DFT results

Q: What does r²SCAN+rVV10 give for Hg2Rh2Nb3 (I4/mmm, #139)?
A: The ρ_calc is 12.25 g/cm³, the E_hull (compound itself excluded from the hull) is 99 meV/atom, the E_coh per atom is 4.96 eV atom⁻¹ and the N(EF) is 0.74 per eV per atom.

Q: What does r²SCAN+rVV10 give for thallium(I) oxide (Tl2O) (R-3m, #166)?
A: The ρ_calc is 10.41 g/cm³, the E_hull (compound itself excluded from the hull) is -84 meV/atom and the E_coh per atom is 3.20 eV atom⁻¹.
Experiment gives Tl2O (rhombohedral, R-3m) a density of 10.36 g/cm³.

Task: estimate the r²SCAN+rVV10 result for PtLaH (Cmcm, #63).
Answer: ρ_calc 10.64 g/cm³, E_hull (compound itself excluded from the hull) 35 meV/atom, E_coh per atom 5.16 eV atom⁻¹ and N(EF) 0.12 per eV per atom

Q: What does DFT (PBEsol) give for Cu2LaP2 (I4/mmm, #139)?
A: The ρ_calc is 6.66 g/cm³ and the N(EF) is 0.30 per eV per atom.